Compound	Space group	System	Functional	Electron work function [eV]
TaZn3	P63/mmc	(0001) surface, 11.1 Å film	HSE06	4.2